Simulation summary

clean surface of InGaZnO₄ in the amorphous phase, surface Zn atom (bonded to 3 O, and to Cl of the adsorbate; 1.7 Å below the adsorbate-free surface's top heavy atom) beside intact adsorbed MoO2Cl2, coverage 0.86 per nm²
functional: PBEsol ΔSCF on r²SCAN+rVV10 geometries
remark: its lab check passed, but had no case like this; one small patch, and a learned potential made the glass; partly dissociated, with a bond stretched by over 18%; at best metastable, as a reacted form is lower
Zn 2p3/2 chemical shift referenced to the substrate's own Zn 2p3/2 line: 0.60 eV

amorphous SiO2 with 4.1 OH per nm², reaction [C6H5N]H* + MoO2Cl2 → [C6H5N]MoO2Cl* + HCl at a full inhibitor layer of aniline (bound by aniline + OH* → C6H6N* + H2O; 3.4 per nm²), 1.45 nm² cell, gas at 10 Pa
functional: transition-state theory on HSE06-D3(BJ)//r²SCAN+rVV10
remark: not checked against measurements; one patch of a glass that a learned potential made; the slab has a lower form; with estimated vibrations
log10 k_fwd (k_fwd in s⁻¹, adsorbed reactant) at 400 °C: -1.0